DFT results

formula & space group & functional & remark & net sheet magnetisation of a free-standing layer [μB per nm²] \\
\hline
PrHCl2 & P63/mmc & optB86b-vdW & 4f moments left out & 0 \\
TmHCl2 & P63/mmc & optB86b-vdW & 4f moments left out & 0 \\